Al2Bi2Li4Se3S5 in P1, in the unit cell of Li4Tl2Al2Se3S5; PBEsol; calculated min. direct gap: 1.709 eV
AuCl3 in P21/c, pressure: 2 GPa; GW (G0W0 from r²SCAN); calculated min. direct gap: 3.025 eV